Simulation summary

crystal  space group  system  theory  remark  result
Cr$_3$Fe$_3$Sn$_2$  Amm2, No. 38  -  DFT (PBE)  doubtful: it includes the strain energy of another functional's geometry  formation energy 0.20 eV per atom
ordered CuBr$_{0.75}$Cl$_{0.25}$  Pm$\bar{3}$m, No. 221  -  DFT (PBEsol)  without LO-TO splitting  highest optical phonon frequency at Γ 160 cm⁻¹
ordered Ba$_{0.5}$Ca$_{0.5}$TiO$_3$  Imm2, No. 44  [100] axis strained uniaxially by -2%  rigid-ion Morse (force field)  doubtful  strain energy E$_s$ 3.987 meV per atom; stress along the uniaxial loading direction (positive for tension) -5.324 GPa
Mg$_2$CdPAs  P3m1, No. 156  -  PBE0@PBE  -  calculated energy band gap 1.68 eV
Na$_2$WF$_4$Cl$_2$  P4/mmm, No. 123  -  DFT (PBE)  -  mean atomic volume 22.1 Å³/atom
SrMgH$_4$  P4/mmm, No. 123  -  PET-MAD-S 1.6 (machine-learned potential)  -  mean atomic volume 12.3 Å³/atom
Ag$_5$BiMnO$_6$  P$\bar{3}$1c, No. 163  -  PBE+U  -  mean atomic volume 14.5 Å³/atom
indium phosphate (InPO$_4$)  P3$_1$21, No. 152  sheared by +1.5% between the [1$\bar{1}$00] and [11$\bar{2}$0] axes  DFT (PBEsol)  -  strain energy E$_s$ 0.071 meV per atom; τ$_{shear}$ 0.110 GPa
Ag$_5$AuSn$_2$  Pm, No. 6  -  DFT (PBEsol)  -  near-Fermi-level density of states (DOS, window half-width ≈ 0.2 eV) 0.264 states/eV per atom
MgScAlO$_4$  R3m, No. 160  [11$\bar{2}$0] axis strained uniaxially by -1.6%  DFT (PBEsol)  -  mean ε$_{trans}$ 0.507 %
ordered SrHf$_{0.5}$Ti$_{0.5}$O$_3$  Pmm2, No. 25  +3% biaxial strain parallel to (100)  DFT (PBEsol)  -  maximum distance from Hf to its first-shell neighbors 2.184 Å; (100) out-of-plane strain -1.899 %
Ru5Ni  P-3m1  -  SevenNet-l3i5 (machine-learned potential)  -  C$_{44}$ 66.50 GPa; Poisson's ratio (Hill) 0.365; longitudinal acoustic velocity (polycrystalline average) 5.698 km/s; transverse elastic wave velocity in the polycrystal 2.630 km/s; θ$_D$ from elastic constants 368.3 K